Relaxed structures from a DFT study of interstitial O near the interface of Al2O3 on cation-terminated In0.5Ga0.5As(001)

They can include metastable forms and reference structures, such as a clean host or a free molecule. Learned potentials proposed many of the starting structures, and made any amorphous part.

A periodic cell (Al58As48Ga28H2In28O99), relaxed in HSE06:
263
Lattice="11.849 0 0 0 11.7451 0 0.4268 0.5867 31.418" pbc="T T T"
Ga 9.05 3.102 0.15
O 7.743 10.387 0.085
In 5.343 6.323 0.216
Ga 8.492 8.708 0.256
In 6.197 0.013 0.442
In 11.567 6.421 0.373
Ga 3.065 8.983 0.735
As 4.02 4.531 1.597
As 7.63 1.755 1.713
As 10.134 4.697 1.735
As 7.213 7.355 1.787
As 1.529 7.522 1.908
As 4.356 10.645 1.944
As 10.793 11.117 1.894
As 0.841 0.972 2.109
In 5.833 3.17 3.051
In 11.689 3.221 3.209
Ga 8.707 6.005 3.238
Ga 9.014 0.354 3.303
Ga 2.894 6.018 3.27
In 5.923 9.056 3.311
In 11.8 9.135 3.286
Ga 2.815 0.118 3.434
As 4.266 1.728 4.644
As 10.147 7.564 4.615
As 1.538 4.559 4.705
As 7.366 4.571 4.713
As 4.285 7.546 4.711
As 7.581 10.553 4.671
As 10.222 1.812 4.854
As 1.566 10.39 4.917
In 5.907 0.248 6.107
In 11.782 6.117 6.102
In 11.831 0.259 6.233
Ga 2.949 3.158 6.186
Ga 8.792 3.214 6.245
In 5.882 6.12 6.197
Ga 8.874 9.046 6.155
Ga 2.977 8.955 6.278
As 10.22 4.678 7.647
As 7.505 7.597 7.641
As 4.353 10.514 7.639
As 1.6 1.718 7.679
As 7.463 1.692 7.668
As 4.304 4.633 7.655
As 1.544 7.518 7.664
As 10.231 10.501 7.651
Ga 2.985 0.239 9.111
Ga 8.876 0.232 9.111
In 5.914 3.196 9.139
In 11.833 3.203 9.113
Ga 2.941 6.086 9.117
Ga 8.891 6.154 9.112
In 11.837 9.048 9.116
In 5.932 9.068 9.132
As 4.338 1.714 10.594
As 10.263 1.702 10.577
As 1.572 4.672 10.596
As 7.537 4.684 10.577
As 4.339 7.553 10.568
As 10.272 7.575 10.607
As 1.591 10.528 10.562
As 7.534 10.52 10.602
Ga 2.964 3.21 12.013
Ga 8.929 3.224 12.023
Ga 2.951 9.03 11.985
In 5.992 0.301 12.058
In 11.873 0.252 12.072
In 5.976 6.15 12.084
In 11.878 6.145 12.116
Ga 8.902 9.039 12.051
As 4.347 10.501 13.378
As 1.595 1.806 13.495
As 7.582 1.809 13.513
As 4.36 4.649 13.488
As 10.267 10.488 13.509
As 10.309 4.635 13.564
As 1.616 7.645 13.572
As 7.593 7.585 13.589
Ga 3.033 0.28 14.767
Ga 8.967 0.305 14.913
Ga 3.024 6.125 14.944
In 5.956 9.155 14.911
In 5.929 3.211 15.011
In 11.904 3.229 15.113
Ga 8.969 6.068 15.075
In 11.772 9.016 15.076
As 1.564 10.723 16.229
As 4.491 1.477 16.337
As 7.448 10.762 16.328
As 4.482 7.57 16.384
As 10.358 1.603 16.511
As 7.592 4.562 16.537
As 1.755 4.706 16.498
As 10.357 7.442 16.678
Ga 2.883 9.069 17.396
Ga 8.757 9.12 17.53
Ga 3.098 2.929 17.656
In 6.399 6.479 17.822
In 0.427 0.536 18.043
Ga 8.859 2.853 18.003
O 1.516 8.008 18.136
In 6.109 0.413 18.279
In 0.475 6.204 18.284
O 7.374 8.183 18.42
O 1.659 2.144 18.616
O 7.863 1.514 18.93
O 4.373 3.362 18.966
H 9.629 3.765 19.002
O 2.827 10.032 19.066
O 8.779 10.165 19.153
O 3.49 6.077 19.538
O 4.374 0.731 19.578
Al 1.364 8.978 19.577
O 5.754 10.275 19.675
O 0.814 4.671 19.753
Al 4.653 4.858 19.817
O 6.152 5.84 19.818
Al 7.244 9.324 19.787
O 11.518 9.363 19.838
O 11.692 11.788 19.96
Al 1.226 3.002 20.095
Al 10.226 10.676 20.15
Al 4.065 10.814 20.109
O 11.848 7.002 20.462
Al 4.426 2.264 20.588
Al 8.07 1.495 20.752
O 11.519 2.547 20.789
O 6.331 2.221 20.908
O 2.326 8.333 20.914
Al 3.208 6.857 21.023
O 9.623 0.524 21.109
O 2.678 2.994 21.117
Al 0.568 5.567 21.231
O 7.269 8.244 21.226
Al 11.049 8.373 21.336
O 4.843 4.054 21.406
Al 6.295 6.734 21.38
O 8.631 3.127 21.485
O 9.645 9.602 21.47
Al 11.47 0.901 21.627
O 3.232 10.653 21.742
Al 10.362 3.336 21.917
Al 6.783 3.707 21.91
O 7.406 11.938 21.92
O 2.218 5.701 21.986
O 4.662 6.991 22.021
O 4.37 1.19 22.151
O 11.066 4.947 22.2
O 1.309 0.981 22.355
O 7.05 5.455 22.356
Al 2.207 9.29 22.399
Al 3.182 4.152 22.47
O 9.955 7.416 22.472
Al 8.555 8.588 22.546
O 0.397 9.084 22.497
Al 6.048 1.111 22.595
Al 9.033 11.488 22.809
Al 2.916 12.118 22.8
O 10.915 11.488 23.018
O 11.08 2.356 23.212
O 6.596 2.711 23.354
Al 10.423 6.06 23.468
O 1.713 3.804 23.636
O 2.927 8.15 23.571
O 4.282 4.861 23.723
O 8.585 9.976 23.733
Al 1.135 2.114 23.762
Al 3.931 6.674 23.846
Al 11.87 10.273 23.77
O 8.905 1.181 23.936
O 7.669 7.69 23.869
Al 7.525 5.968 24.007
O 1.858 10.438 23.954
O 9.131 5.138 24.203
O 2.89 1.361 24.304
O 6.225 0.478 24.361
O 11.889 6.406 24.4
Al 7.402 1.789 24.591
Al 1.303 5.163 24.749
Al 10.4 1.681 24.858
O 5.271 6.903 24.946
Al 2.46 9.103 24.982
O 12.17 1.465 25.181
O 6.96 4.86 25.239
Al 8.204 8.925 25.181
O 11.132 9.59 25.204
Al 5.187 4.848 25.284
O 2.752 6.003 25.275
O 9.605 7.53 25.538
O 6.427 9.565 25.585
Al 8.68 4.125 25.702
Al 11.524 7.818 25.655
Al 3.78 1.607 25.823
O 10.37 3.343 25.774
Al 6.066 11.267 25.834
O 4.781 3.133 25.975
O 7.933 2.518 26.054
O 1.359 8.378 26.111
O 3.768 9.071 26.067
Al 5.398 8.221 26.191
O 9.853 12.229 26.231
O 1.131 4.428 26.349
O 4.611 11.954 26.544
Al 10.428 10.51 26.691
Al 0.822 1.128 26.799
O 8.801 9.639 26.756
O 2.428 1.754 26.965
Al 2.799 5.271 26.984
O 4.734 5.447 27
Al 9.586 6.617 27.049
O 11.349 6.651 27.027
O 12.182 11.259 27.036
Al 11.527 3.72 27.098
O 6.927 7.479 27.117
O 8.936 5.005 27.242
O 6.984 12.064 27.173
Al 8.56 1.19 27.316
Al 2.731 8.321 27.458
Al 4.993 3.656 27.74
O 11.725 2.139 27.934
O 2.173 6.632 27.975
O 4.543 7.979 27.987
O 3.226 3.954 28.119
Al 5.954 6.304 28.118
Al 8.044 8.672 28.127
O 11.027 9.458 28.207
O 9.061 2.556 28.441
O 6.492 4.49 28.398
Al 0.494 6.317 28.406
Al 5.536 12.156 28.36
O 9.228 7.39 28.538
O 4.756 2.047 28.57
Al 2.926 2.254 28.647
O 2.036 9.628 28.57
Al 0.458 10.542 28.602
Al 8.247 4.117 28.701
O 11.805 4.633 28.662
O 6.832 9.732 28.815
O 9.25 11.932 28.762
O 4.644 10.665 29.031
Al 10.504 1.449 29.185
O 2.454 0.653 29.272
Al 5.347 8.92 29.325
Al 10.413 8.398 29.52
Al 3.022 10.783 29.463
Al 7.997 10.987 29.647
O 6.216 7.136 29.662
O 11.825 7.288 29.717
O 11.727 11.835 29.745
O 8.933 9.408 29.756
O 6.67 12.247 29.799
Al 0.417 3.779 30.133
H 3.807 5.402 30.051
O 2.042 2.959 30.193
O 8.596 4.585 30.316
O 10.917 2.692 30.58
Ga 2.868 4.607 30.99
O 4.665 8.689 31.003
In 1.327 0.771 31.079
O 2.411 10.622 31.102
O 1.087 5.068 31.161
O 10.594 8.607 31.387

A periodic cell (Al58As48Ga28H2In28O99, charge -1, net moment 1 μB), relaxed in HSE06:
263
Lattice="11.849 0 0 0 11.7451 0 0.4268 0.5867 31.418" pbc="T T T"
Ga 9.074 3.123 0.109
O 7.769 10.46 0.051
Ga 2.448 3.326 0.206
In 11.67 6.348 0.335
In 5.385 6.464 0.285
Ga 8.637 8.829 0.284
In 6.211 0.09 0.386
Ga 3.065 9.181 0.658
As 7.594 1.861 1.681
As 10.202 4.701 1.715
As 4.053 4.775 1.725
As 10.538 10.957 1.749
As 1.554 1.652 1.83
As 7.321 7.475 1.793
As 1.565 7.642 1.824
As 4.423 10.729 1.936
In 5.868 3.359 3.038
Ga 8.965 0.424 3.207
In 11.823 3.252 3.174
Ga 8.804 6.087 3.204
In 11.808 9.205 3.197
Ga 2.94 6.238 3.319
In 5.979 9.139 3.297
Ga 2.985 0.381 3.353
As 10.212 7.653 4.615
As 4.395 1.884 4.691
As 1.57 4.71 4.704
As 7.449 4.684 4.702
As 1.609 10.591 4.737
As 7.605 10.646 4.674
As 10.265 1.856 4.751
As 4.327 7.712 4.756
In 5.972 0.354 6.13
In 11.825 6.219 6.122
Ga 8.919 9.137 6.132
In 11.87 0.345 6.168
Ga 2.983 3.291 6.164
Ga 8.865 3.278 6.186
In 5.928 6.216 6.176
Ga 2.969 9.16 6.213
As 1.627 1.813 7.641
As 10.256 4.751 7.632
As 1.59 7.665 7.634
As 7.545 7.69 7.63
As 4.37 10.637 7.633
As 10.281 10.596 7.628
As 7.536 1.795 7.667
As 4.348 4.739 7.65
Ga 3.001 0.346 9.099
Ga 8.925 0.316 9.101
In 5.951 3.283 9.121
In 11.866 3.279 9.095
Ga 2.976 6.205 9.087
Ga 8.916 6.223 9.095
In 11.862 9.137 9.11
In 5.946 9.153 9.104
As 4.368 1.803 10.584
As 10.302 1.78 10.579
As 1.607 4.763 10.568
As 7.566 4.76 10.578
As 4.37 7.641 10.566
As 10.297 7.648 10.595
As 1.617 10.616 10.56
As 7.561 10.596 10.581
In 6.01 0.366 12.042
Ga 2.985 3.292 12
Ga 8.952 3.288 12.022
Ga 2.968 9.105 11.981
Ga 8.916 9.104 12.038
In 11.894 0.32 12.078
In 5.993 6.219 12.079
In 11.898 6.207 12.101
As 4.368 10.564 13.376
As 1.62 1.875 13.493
As 7.598 1.865 13.509
As 4.377 4.716 13.49
As 10.282 10.545 13.508
As 10.33 4.697 13.563
As 7.612 7.646 13.588
As 1.633 7.703 13.568
Ga 3.047 0.335 14.769
Ga 8.973 0.352 14.915
In 5.963 9.201 14.912
In 5.939 3.261 15.007
Ga 3.028 6.175 14.951
In 11.916 3.28 15.114
Ga 8.984 6.123 15.079
In 11.779 9.059 15.075
As 1.579 10.76 16.228
As 4.507 1.522 16.337
As 7.461 10.795 16.334
As 4.49 7.612 16.39
As 10.372 1.645 16.509
As 7.607 4.6 16.537
As 1.763 4.747 16.511
As 10.376 7.478 16.686
Ga 2.879 9.095 17.408
Ga 8.759 9.138 17.535
Ga 3.093 2.95 17.661
In 6.393 6.495 17.834
Ga 8.869 2.877 18.012
In 0.421 0.55 18.05
O 1.515 8.031 18.15
In 6.116 0.429 18.284
In 0.491 6.218 18.328
O 7.377 8.197 18.421
O 1.66 2.151 18.618
O 7.885 1.52 18.923
O 4.37 3.37 18.971
H 9.625 3.795 19.014
O 2.827 10.043 19.083
O 8.783 10.169 19.161
O 4.373 0.729 19.558
O 3.467 6.07 19.564
Al 1.372 8.995 19.599
O 5.756 10.277 19.686
O 0.815 4.651 19.771
Al 4.641 4.859 19.838
O 6.134 5.848 19.822
Al 7.247 9.325 19.802
O 11.517 9.342 19.86
O 11.7 11.77 19.959
Al 1.225 2.983 20.113
Al 4.072 10.817 20.123
Al 10.232 10.66 20.165
O 11.828 6.966 20.47
Al 4.435 2.261 20.581
Al 8.085 1.477 20.749
O 11.516 2.524 20.799
O 6.341 2.205 20.889
O 2.316 8.322 20.932
O 9.633 0.5 21.111
O 2.68 2.967 21.129
Al 3.192 6.842 21.058
O 7.255 8.228 21.228
Al 0.555 5.536 21.254
Al 11.036 8.343 21.349
O 4.843 4.032 21.413
Al 6.283 6.719 21.401
O 8.636 3.1 21.492
O 9.627 9.572 21.473
Al 11.467 0.88 21.655
O 3.224 10.63 21.754
Al 10.363 3.3 21.945
Al 6.781 3.678 21.914
O 7.409 11.901 21.887
O 2.205 5.674 22.009
O 4.652 6.96 22.046
O 4.386 1.154 22.11
O 11.054 4.915 22.217
O 1.302 0.949 22.359
O 7.043 5.425 22.353
Al 2.192 9.267 22.432
Al 3.167 4.117 22.5
O 9.935 7.382 22.477
O 0.382 9.042 22.507
Al 6.056 1.07 22.574
Al 8.537 8.555 22.555
Al 9.028 11.445 22.81
Al 2.922 12.12 22.764
O 10.907 11.433 23.018
O 11.085 2.296 23.22
O 6.59 2.666 23.344
Al 10.396 6.026 23.485
O 1.69 3.766 23.649
O 2.912 8.109 23.59
O 4.273 4.818 23.749
O 8.553 9.938 23.738
Al 1.132 2.06 23.806
Al 11.844 10.217 23.798
O 8.904 1.15 23.908
Al 3.902 6.626 23.889
O 7.634 7.648 23.862
Al 7.509 5.924 24.015
O 1.825 10.38 23.983
O 9.106 5.08 24.194
O 2.905 1.356 24.252
O 6.23 12.166 24.321
O 11.862 6.364 24.411
Al 7.403 1.735 24.574
Al 1.278 5.126 24.766
Al 10.399 1.609 24.884
O 5.239 6.853 24.993
Al 2.425 9.047 25.012
O 12.167 1.389 25.216
O 6.936 4.827 25.247
Al 8.171 8.876 25.192
O 11.068 9.5 25.191
Al 5.165 4.823 25.34
O 2.731 5.951 25.296
O 9.549 7.453 25.547
O 6.385 9.513 25.59
Al 8.655 4.075 25.707
Al 11.484 7.76 25.676
Al 3.769 1.621 25.784
O 10.341 3.29 25.769
Al 6.013 11.223 25.797
O 7.901 2.472 26.039
O 4.772 3.121 26.025
O 1.319 8.313 26.123
O 3.725 9.015 26.102
Al 5.36 8.176 26.231
O 9.773 12.158 26.196
O 1.092 4.406 26.361
O 4.55 11.927 26.46
Al 10.387 10.452 26.705
O 2.376 1.93 26.796
O 8.764 9.571 26.773
Al 0.891 1.002 26.865
Al 2.754 5.191 27.029
O 11.303 6.595 27.044
O 12.088 11.164 26.953
Al 11.522 3.612 27.085
O 4.671 5.398 27.059
Al 9.541 6.563 27.075
O 6.92 12.025 27.137
O 8.872 4.958 27.248
O 6.879 7.431 27.164
Al 8.509 1.139 27.295
Al 2.675 8.24 27.491
Al 4.892 3.594 27.828
O 11.655 2.029 27.89
O 2.132 6.561 27.992
O 4.503 7.93 28.016
O 3.144 3.91 28.237
Al 5.889 6.266 28.172
Al 8.013 8.623 28.161
O 11.033 9.433 28.236
Al 5.495 12.113 28.327
O 8.988 2.503 28.443
Al 0.459 6.21 28.403
O 6.418 4.426 28.451
O 4.599 1.919 28.561
Al 2.76 2.125 28.565
O 9.207 7.357 28.559
O 1.979 9.475 28.639
Al 0.475 10.581 28.575
O 2.067 12.101 28.585
Al 8.189 4.071 28.707
O 11.79 4.526 28.657
O 9.198 11.877 28.71
O 6.801 9.704 28.828
O 4.582 10.656 28.962
Al 10.447 1.4 29.164
Al 5.298 8.923 29.32
Al 2.933 10.801 29.296
Al 10.421 8.368 29.527
Al 7.97 10.955 29.633
O 6.148 7.12 29.704
O 11.771 7.151 29.728
O 8.916 9.375 29.788
O 11.595 11.774 29.775
O 6.636 12.226 29.755
O 1.75 2.433 30.051
Al 0.462 3.641 30.094
O 8.576 4.588 30.297
O 10.858 2.655 30.579
H 4.106 3.594 30.734
O 4.671 8.795 31.014
O 2.492 10.921 31.001
O 1.29 4.818 31.14
In 1.002 0.722 31.268
O 10.691 8.627 31.368

A periodic cell (Al58As48Ga28H2In28O99, charge -2), relaxed in HSE06:
263
Lattice="11.849 0 0 0 11.7451 0 0.4268 0.5867 31.418" pbc="T T T"
O 7.631 10.474 0.037
Ga 9.076 3.123 0.117
Ga 2.473 3.332 0.201
In 11.676 6.344 0.317
In 5.482 6.537 0.316
In 6.155 0.141 0.351
Ga 8.895 9.116 0.408
Ga 3.055 9.204 0.651
As 7.593 1.858 1.675
As 10.211 4.703 1.718
As 4.105 4.805 1.694
As 7.441 7.582 1.745
As 10.389 10.744 1.664
As 1.585 1.68 1.808
As 1.578 7.636 1.815
As 4.419 10.744 1.938
In 5.887 3.373 3.026
Ga 9.003 0.372 3.133
In 11.841 3.247 3.155
Ga 8.799 6.119 3.179
In 11.813 9.21 3.166
Ga 2.988 0.403 3.343
Ga 2.967 6.24 3.297
In 6.013 9.141 3.26
As 10.235 7.652 4.617
As 10.265 1.835 4.71
As 4.412 1.895 4.687
As 1.586 4.715 4.691
As 7.467 4.695 4.692
As 4.345 7.727 4.736
As 1.611 10.596 4.719
As 7.615 10.655 4.665
In 11.872 0.348 6.144
In 5.986 0.358 6.114
Ga 2.995 3.299 6.149
In 11.841 6.219 6.11
Ga 8.928 9.139 6.109
Ga 8.882 3.268 6.15
In 5.938 6.225 6.154
Ga 2.978 9.169 6.187
As 1.635 1.813 7.628
As 4.359 4.749 7.643
As 10.268 4.743 7.62
As 1.605 7.67 7.627
As 7.556 7.691 7.624
As 4.379 10.642 7.623
As 10.289 10.601 7.621
As 7.551 1.799 7.659
Ga 3.009 0.349 9.084
Ga 8.935 0.319 9.089
In 5.964 3.288 9.104
In 11.877 3.278 9.082
Ga 2.987 6.212 9.078
Ga 8.926 6.219 9.078
In 11.872 9.141 9.094
In 5.955 9.155 9.087
As 4.377 1.809 10.576
As 10.312 1.783 10.578
As 1.616 4.765 10.563
As 7.575 4.761 10.575
As 4.38 7.647 10.565
As 10.307 7.649 10.586
As 1.625 10.618 10.556
As 7.569 10.597 10.576
In 6.017 0.368 12.031
Ga 2.994 3.295 11.993
Ga 8.96 3.289 12.017
Ga 2.976 9.109 11.976
Ga 8.924 9.104 12.029
In 11.902 0.321 12.071
In 6.002 6.221 12.072
In 11.906 6.209 12.091
As 4.376 10.569 13.377
As 1.629 1.876 13.492
As 7.604 1.866 13.507
As 4.384 4.72 13.491
As 10.288 10.547 13.506
As 10.338 4.701 13.563
As 7.619 7.647 13.588
As 1.64 7.704 13.568
Ga 3.053 0.337 14.769
Ga 8.978 0.352 14.913
In 5.968 9.201 14.91
In 5.945 3.262 15.004
Ga 3.034 6.177 14.952
In 11.923 3.281 15.111
Ga 8.99 6.124 15.078
In 11.785 9.06 15.073
As 1.581 10.763 16.231
As 4.511 1.526 16.341
As 7.465 10.796 16.336
As 4.493 7.617 16.394
As 10.376 1.648 16.51
As 7.611 4.602 16.539
As 1.766 4.748 16.516
As 10.38 7.481 16.689
Ga 2.879 9.099 17.413
Ga 8.76 9.139 17.539
Ga 3.091 2.95 17.668
In 6.394 6.494 17.839
Ga 8.871 2.877 18.014
In 0.418 0.549 18.056
O 1.517 8.035 18.157
In 6.117 0.43 18.286
In 0.495 6.218 18.336
O 7.378 8.198 18.425
O 1.66 2.149 18.625
O 7.888 1.52 18.924
O 4.367 3.374 18.976
H 9.625 3.794 19.019
O 2.828 10.047 19.09
O 8.782 10.17 19.165
O 4.373 0.73 19.559
O 3.459 6.07 19.573
Al 1.372 9.001 19.606
O 5.755 10.276 19.691
O 0.813 4.646 19.776
Al 4.636 4.861 19.847
O 6.129 5.85 19.826
Al 7.247 9.325 19.807
O 11.516 9.339 19.865
O 11.7 11.768 19.965
Al 1.222 2.978 20.123
Al 4.073 10.82 20.132
Al 10.231 10.658 20.174
O 11.823 6.96 20.474
Al 4.436 2.262 20.586
Al 8.086 1.476 20.752
O 11.513 2.521 20.809
O 6.343 2.206 20.888
O 2.313 8.323 20.938
O 9.632 0.496 21.114
O 2.679 2.964 21.135
Al 3.186 6.841 21.068
O 7.251 8.226 21.231
Al 0.549 5.531 21.26
O 4.841 4.029 21.417
Al 6.279 6.718 21.409
Al 11.032 8.338 21.355
O 8.637 3.096 21.497
O 9.622 9.565 21.474
Al 11.464 0.877 21.669
O 3.221 10.63 21.76
Al 6.78 3.674 21.921
O 7.407 11.897 21.882
Al 10.362 3.293 21.961
O 2.198 5.67 22.013
O 4.648 6.959 22.049
O 4.388 1.15 22.107
O 11.05 4.91 22.224
O 1.299 0.946 22.366
O 7.041 5.421 22.354
Al 2.186 9.268 22.441
Al 3.158 4.113 22.513
O 9.929 7.376 22.479
O 0.377 9.037 22.51
Al 6.057 1.064 22.578
Al 8.532 8.55 22.562
Al 9.023 11.439 22.818
Al 2.922 12.125 22.767
O 10.902 11.42 23.017
O 11.084 2.284 23.231
O 6.591 2.657 23.346
Al 10.389 6.022 23.492
O 2.904 8.104 23.593
O 1.679 3.762 23.655
O 8.542 9.932 23.741
Al 1.128 2.049 23.827
O 4.269 4.816 23.753
Al 11.834 10.208 23.808
O 8.903 1.144 23.911
Al 3.893 6.622 23.901
O 7.624 7.641 23.859
Al 7.508 5.918 24.019
O 1.815 10.372 23.99
O 2.905 1.363 24.249
O 9.102 5.071 24.194
O 6.23 12.155 24.311
O 11.853 6.365 24.413
Al 7.4 1.724 24.582
Al 1.267 5.125 24.771
Al 10.397 1.594 24.907
O 5.23 6.85 25
Al 2.411 9.036 25.02
O 12.166 1.361 25.232
O 6.931 4.824 25.247
Al 8.152 8.867 25.204
O 11.047 9.488 25.189
Al 5.162 4.828 25.35
O 2.723 5.95 25.294
O 9.526 7.448 25.555
O 6.366 9.507 25.583
Al 8.653 4.069 25.716
Al 11.464 7.755 25.692
Al 3.757 1.635 25.791
O 10.34 3.281 25.773
Al 5.996 11.217 25.788
O 7.895 2.47 26.04
O 4.767 3.129 26.026
O 1.302 8.306 26.128
O 3.711 9.006 26.108
Al 5.349 8.171 26.248
O 9.752 12.147 26.201
O 1.083 4.41 26.363
O 4.531 11.927 26.439
Al 10.365 10.441 26.716
O 2.358 1.964 26.782
O 8.743 9.569 26.777
Al 0.911 0.966 26.899
Al 2.748 5.192 27.032
O 11.278 6.574 27.041
O 12.059 11.142 26.959
Al 11.527 3.586 27.09
O 4.665 5.404 27.065
Al 9.516 6.566 27.092
O 6.902 12.024 27.116
O 6.867 7.437 27.171
Al 8.492 1.13 27.31
O 8.854 4.957 27.252
Al 2.661 8.239 27.506
Al 4.88 3.598 27.837
O 11.644 2.003 27.886
O 2.116 6.558 27.986
O 4.487 7.934 28.026
O 3.133 3.917 28.241
Al 5.886 6.27 28.189
Al 8.015 8.642 28.195
O 11.012 9.39 28.224
Al 5.475 12.115 28.314
O 8.983 2.504 28.439
Al 0.444 6.181 28.394
O 4.576 1.919 28.541
O 6.408 4.426 28.458
O 2.057 12.097 28.508
Al 2.739 2.13 28.567
O 9.176 7.356 28.579
O 1.962 9.473 28.648
Al 0.439 10.543 28.581
Al 8.182 4.066 28.715
O 11.795 4.493 28.657
O 9.176 11.877 28.72
O 6.789 9.709 28.84
O 4.556 10.66 28.951
Al 10.445 1.384 29.168
Al 5.284 8.929 29.332
Al 2.903 10.822 29.29
Al 10.392 8.352 29.558
O 6.138 7.132 29.712
O 11.747 7.11 29.708
Al 7.941 10.948 29.659
O 6.611 12.261 29.716
O 8.946 9.42 29.832
O 11.594 11.755 29.77
O 1.74 2.393 30.054
Al 0.474 3.612 30.103
O 8.579 4.585 30.298
O 10.854 2.638 30.584
H 4.118 3.607 30.709
O 4.678 8.818 31.026
O 2.469 10.941 30.995
O 1.304 4.804 31.129
O 10.739 8.581 31.345
In 0.898 0.673 31.385
